* monoclinic SF₆: r²SCAN+rVV10 electron mass (at 27° from a) 1.2 m_e, electron mass (at 27° from the normal to the ab plane) 1.2 m_e, electron mass (along b) 1.3 m_e
* Ni₂CaO₄ (P2/c): r²SCAN+U electron mass (along b) 1.6 m_e, electron mass (at 16° from c) 1.7 m_e, electron mass (at 16° from the normal to the bc plane) 7.4 m_e
* Rb₂HAsO₄·2H₂O (P2₁/c): r²SCAN electron mass (along b) 0.53 m_e, electron mass (across that direction) 0.51 m_e
* C₁₀H₇BrClNO (P-1): r²SCAN+rVV10 electron mass (at 13° from b) 5.6 m_e, electron mass (at 23° from the normal to the bc plane) 7.7 m_e, electron mass (at 15° from the normal to the ab plane) 11 m_e